Computed values

crystal; symmetry; system; functional; volume [Å³/atom]
C4H10N4S2; P-1; at 4 GPa; PET-OMat-S+D3(BJ) (machine-learned potential); 8.2
C16H48Ge4Ga2P2; P-1; -; r2SCAN+D3(BJ); 9.9